Computed values

formula & symmetry & system & functional & result \\
\hline
monoclinic strontium calcium gallium oxide (SrCaGa₄O₈) & P2₁ & - & HSE06 & calculated least direct gap 4.72 eV; calculated band gap with spin-orbit coupling 4.72 eV \\
monoclinic cesium rubidium erbium oxide (Cs₂RbErO₃) & C2/m & - & a model fitted to full electron-phonon transport (PBEsol, on bands fitted to HSE06's) & best power factor with electrons, as a mean over directions, by a model fitted to full matrix elements 1.3 μW/(cm K²) \\
tetragonal zirconium copper silicide (ZrCu₄Si₃) & P4/mmm & - & r²SCAN & volume 14.1 Å³ per atom \\
defect chalcopyrite In₂CdTe₄ & I4̄ & - & r²SCAN+rVV10 & lowest optical vibration at Γ 46 cm⁻¹; top vibration frequency 184.9 cm⁻¹ \\
monoclinic PbSe₂O₆ & P2₁/c & - & HSE06 & calculated least direct gap 3.09 eV \\
orthorhombic indium aluminum oxide (InAlO₂) & Ima2 & - & r²SCAN+rVV10 & calculated band gap 1.22 eV \\
Sr4V4O11 & Pm & - & r²SCAN & formation energy -2.94 eV per atom \\
rhombohedral InSiS₃ & R3̄ & - & DD-RSH-CAM with spin-orbit coupling & calculated excess of the least direct gap over the band gap by DD-RSH-CAM 0.75 eV \\
Ti2NbBi & P42/mmc & (221) surface & LDA & work function 4.02 eV \\
rhombohedral InGeTe₃ & R3̄ & - & r²SCAN+rVV10 & density 5.95 g/cm³; energy above competing phases -26 meV/atom; cohesive energy 3.11 eV/atom \\
cubic tin sulfide (SnS₂) & Fd3̄m & (111) surface & r²SCAN & surface energy 0.38 J/m² \\
CsRh4Sb12 & Im-3 & - & r²SCAN & density 7.96 g/cm³; energy above competing phases 17 meV/atom; cohesive energy 3.56 eV/atom; states at Fermi level 0.43 per eV per atom \\
monoclinic NaAsS₂ & P2₁/c & - & AMSET (on r²SCAN's bands) & mobility of electrons in the photodiode 28.7 cm²/(V s); mobility of holes in the photodiode 14.4 cm²/(V s) \\
tetragonal lanthanum zirconium nitride (LaZr₄N₅) & I4/m & - & r²SCAN & density 7.22 g/cm³; energy above competing phases 138 meV/atom; cohesive energy 6.80 eV/atom; states at Fermi level 0.34 per eV per atom \\
orthorhombic yttrium copper germanide (Y₂CuGe₄) & Amm2 & - & r²SCAN+rVV10 & net magnetic moment 0.00 μB per atom \\
Ag2TeS2 & C2/m & - & r²SCAN+rVV10 & lowest plasma frequency of any direction 1.83 eV; highest plasma frequency of any direction 3.02 eV; plasma frequency along a 1.83 eV; plasma frequency along b 2.89 eV; plasma frequency along c 2.98 eV; root-mean-square Fermi velocity 5.51 10⁵ m/s \\